DFT results

crystal; space group; case; method; B0 [GPa]
LaYTa₂O₈; No. 5; -; MACE-MPA-0 (machine-learned potential); 138
ordered TaPtGe₀.₅Si₀.₅; No. 26; -; MACE-MPA-0 (machine-learned potential); 246
YLuCu₂Si₂; No. 187; -; PET-OMat-S (machine-learned potential); 95
RuRh₃Al₄; No. 123; -; HSE06 hybrid DFT; 222
Ta₅Fe; No. 123; -; EAM (force field); 173
La₂Y₂Ge₂O; No. 139; -; SevenNet-0 (machine-learned potential); 75
CdCu7O8; P3m1; -; MACE-MPA-0 (machine-learned potential); 120
HfMn₂Zn₃; No. 123; at the lattice parameters of HfTi₂Zn₃; DFT (PBEsol); 76